Calculated properties

Crystal  Functional  Nearest-neighbour Ir–Ir spacing (minimum) [Å]
Σ77 (645)[11-2] symmetric tilt grain boundary in fcc Ir  r2SCAN  2.50